Calculated properties

ωB97M-V//ωB97X-D3(BJ) predicts that gaseous Ru(iPrCp)2 (name: bis(isopropylcyclopentadienyl)ruthenium) has an ionization energy without geometry relaxation of 7.06 eV.